compound & symmetry & case & method & remark & result \\
\hline
trigonal Hg3S2Se & P-3m1, #164 & - & MACE-MPA-0 (machine-learned potential) & - & lowest optical phonon at the zone centre (negative if imaginary) -112.7 cm⁻¹ \\
vacancy-ordered double perovskite cesium hexachlorotellurate & Fm-3m, #225 & biaxially strained by +1% in the (001) plane & DFT-PBEsol & - & lowest optical phonon at the zone centre (negative if imaginary) 37.69 cm⁻¹; mean electronic relative permittivity 3.348; long-wavelength refractive index (mean over directions) 1.830; birefringence (extraordinary less ordinary index) 0.001 \\
InGaSSe & - & two-dimensional (2D) nanosheet, in-plane strain: +1.5%, biaxial & SCAN & - & lowest optical phonon at the zone centre (negative if imaginary) 51.81 cm⁻¹ \\
rhombohedral Mg2Cd3S4Se & R3m, #160 & - & SevenNet-0 (machine-learned potential) & - & lowest optical phonon at the zone centre (negative if imaginary) 23.75 cm⁻¹ \\
trigonal ordered Ga0.5Al0.5As & P3m1, #156 & +2% biaxial (0001) strain at constant perpendicular cell length & GFN1-xTB (tight binding) & - & lowest optical phonon at the zone centre (negative if imaginary) 47.52 cm⁻¹ \\
tetragonal barium titanium oxide & - & [001] axis strained uniaxially by +0.5% & DFT-PBEsol & - & lowest optical phonon at the zone centre (negative if imaginary) -104.5 cm⁻¹ \\
monoclinic Nb2Mo2Se7Te & Pm, #6 & - & GFN1-xTB (tight binding) & doubtful: it relaxed to a cell whose proportions differ from the given one's by over 8% & lowest optical phonon at the zone centre (negative if imaginary) 27.91 cm⁻¹ \\
trigonal GaAlNP & P3m1, #156 & - & DFT-PBEsol & - & lowest optical phonon at the zone centre (negative if imaginary) 109.8 cm⁻¹ \\
PtS & P42/mmc & +3.6% shear strain between [110] and [001] & DFT (r2SCAN) & - & lowest optical phonon at the zone centre (negative if imaginary) 107.8 cm⁻¹ \\
trigonal TiSiC2 & P3m1, #156 & - & PET-OMAD-S (machine-learned potential) & - & lowest optical phonon at the zone centre (negative if imaginary) 66.06 cm⁻¹ \\
monoclinic potassium lithium molybdate & Cm, #8 & - & MACE-MPA-0 (machine-learned potential) & - & lowest optical phonon at the zone centre (negative if imaginary) -84.26 cm⁻¹ \\
cubic intermetallic ThCo2 & Fd-3m, #227 & - & DFT (r2SCAN) & - & lowest optical phonon at the zone centre (negative if imaginary) 104.3 cm⁻¹ \\
rhombohedral ordered HgSe0.2Te0.8 & R3m, #160 & - & PET-OMAD-S (machine-learned potential) & - & lowest optical phonon at the zone centre (negative if imaginary) 12.38 cm⁻¹ \\
cubic iridium silicide (IrSi2) & Fm-3m, #225 & +2.4% uniaxial deformation along [001], cell otherwise fixed & PET-OMAD-S (machine-learned potential) & - & lowest optical phonon at the zone centre (negative if imaginary) 248.8 cm⁻¹ \\
orthorhombic hafnium zirconium titanium oxide (Hf2ZrTiO8) & Cmmm, #65 & +2.4% biaxial (010) strain at constant perpendicular cell length & DFT-PBEsol & - & lowest optical phonon at the zone centre (negative if imaginary) -93.85 cm⁻¹; mean electronic relative permittivity 5.579; long-wavelength refractive index (mean over directions) 2.362 \\
trigonal cadmium lead telluride (CdPb2Te3) & P-3m1, #164 & - & SevenNet-l3i5 (machine-learned potential) & - & lowest optical phonon at the zone centre (negative if imaginary) 37.33 cm⁻¹ \\